DFT results

At the HSEsol level, NaLiSe2 [P3m1] (remark: doubtful: it includes the strain energy of another functional's geometry) shows an energy relative to the P63/mmc order of -9.328 meV/atom.